DFT results

crystal  symmetry  case  method  remark  result
CuLa₂  R3̄m, rhombohedral  -  PET-OMat-S (machine-learned potential)  doubtful: the cell is unstable against strain in DFT  elastic constant C11 29.12 GPa; elastic constant C12 29.30 GPa; elastic constant C13 23.09 GPa; elastic constant C33 28.76 GPa; elastic constant C44 13.58 GPa
WNb₄C₂N₃  P6̄m2, hexagonal  -  MACE-MPA-0 (machine-learned potential)  -  energy of formation -0.68 eV per atom
GaScY₂N₄  Pmmm, orthorhombic  -  DD-r2SCANH  -  theoretical band gap 1.54 eV
CdNaKSe₂  I4̄m2, tetragonal  constrained to the KNaCdTe₂ lattice  HSE06  -  theoretical band gap 1.77 eV
HfTiNS  P-3m1  -  r²SCAN  -  density of states within about 0.2 eV of the Fermi level 0.390 states/eV per atom
FeV₅  P4/mmm, tetragonal  -  TM  -  density of states within about 0.2 eV of the Fermi level 0.978 states/eV per atom
Be₂GeTiP₄  I4̄, tetragonal  -  HSE06  doubtful  hole mass (harmonic mean over directions) 1.686 m_e
PbSi7C8  R3m  -  mTASK  -  theoretical smallest direct gap 1.250 eV
BaSrPb4Te6  C2/m  -  GGA-PBEsol  -  energy of formation -0.82 eV per atom
KHS  P2₁/m, monoclinic  under biaxial strain of +2.4% in the (001) plane, other dimensions fixed  GGA-PBEsol  -  lowest optical phonon at the zone centre (negative if imaginary) 48.08 cm⁻¹; mean electronic relative permittivity 2.905; long-wavelength refractive index (mean over directions) 1.704
GaAlTa₈Ge₂  P422, tetragonal  -  GGA-PBEsol  -  volume 16.5 Å³ per atom
RhTiAs  F4̄3m, cubic  -  r²SCAN  -  lattice constant a 5.860 Å; density 7.449 g/cm³; mean distance to the nearest neighbour 2.538 Å
Pd₃PtW₂  Pmm2, orthorhombic  -  GGA-PBEsol  -  volume 14.7 Å³ per atom
Al₂AgNaS₄  I4̄, tetragonal  (001) plane strained biaxially by -2%  CHGNet 0.3.0 (machine-learned potential)  -  lowest optical phonon at the zone centre (negative if imaginary) 43.54 cm⁻¹
ZnCaO₂  Pnma, orthorhombic  -  GGA-PBEsol  doubtful  hole mass (harmonic mean over directions) 1.290 m_e
SnPbK₂Cl₆  R3, rhombohedral  -  r²SCAN  -  volume 32.9 Å³ per atom
gamma-AlTi  P4/mmm, tetragonal  uniaxially strained by -3% along [001], zero transverse strain  HISS  without LO-TO splitting  top optical phonon 334 cm⁻¹
Ir2SbAsSe2  P21  -1.5% uniaxial strain along [001]  rMGGAC  -  theoretical band gap 1.58 eV
NiCoB₂  Amm2, orthorhombic  pressurized to 8 GPa  optB88-vdW  -  density of states within about 0.2 eV of the Fermi level 0.508 states/eV per atom; mean Fermi velocity 3.334 10⁵ m/s
ScZrP2  R-3m  -  HSE06  -  energy of formation -1.64 eV per atom
Sc6Ag4AlIn  I4/mmm  -  r²SCAN  -  volume 20.3 Å³ per atom
Pt₂ZrSe₄Te₂  P3̄m1, trigonal  -  r2SCAN+rVV10  -  energy of formation -0.80 eV per atom
Ge₂Si₅C  Cmm2, orthorhombic  -  HSE06  doubtful: it includes the strain energy of another functional's geometry  energy of formation 0.25 eV per atom
AuNiZn₄  P4/mmm, tetragonal  constrained to the Pt₄NiAu lattice  GGA-PBEsol  -  density of states within about 0.2 eV of the Fermi level 0.377 states/eV per atom
Pt₂Hf  Cmcm, orthorhombic  -  HSE06  -  lowest optical phonon at the zone centre (negative if imaginary) 43.79 cm⁻¹
Nb6PdPt  Pm-3  -  r²SCAN  -  density of states within about 0.4 eV of the Fermi level 1.058 states/eV per atom; shear modulus (Hill average) 86.04 GPa; Young's modulus (Hill average) 226.8 GPa; highest zone-centre vibration of the computed cell 265.3 cm⁻¹; energy of mixing from Nb3Pt and Nb3Pd in the Pm-3n structure -2.344 meV/atom; Poisson's ratio (Hill average) 0.318
SnRu₂Zr  Fm3̄m, cubic  -  r²SCAN  -  lattice constant a 6.434 Å; density 10.28 g/cm³; mean distance to the nearest neighbour 2.786 Å; shortest distance from Zr to its first shell of neighbours 2.786 Å; longest distance from Zr to its first shell of neighbours 2.786 Å
HgCdZn₂S₃Se  Amm2, orthorhombic  under biaxial strain of +2.25% in the (100) plane, other dimensions fixed  PET-OMat-S (machine-learned potential)  -  energy relative to the unstrained cell 9.669 meV/atom; mean in-plane stress, positive in tension 2.706 GPa
Ca2TaO4  I4/mmm  at 2 GPa  GGA-PBEsol  -  volume 13.2 Å³ per atom
W₂TiTa  Imm2, orthorhombic  -  r²SCAN  -  theoretical band gap 0.00 eV
antiperovskite PbSr₃O  -  (110) plane strained biaxially by +1%  HISS+SOC  doubtful: the gap is so narrow that the bands may be crossed or inverted  theoretical band gap 0.10 eV
GaAlTe2Se  Cm  -  r²SCAN  -  theoretical band gap 0.24 eV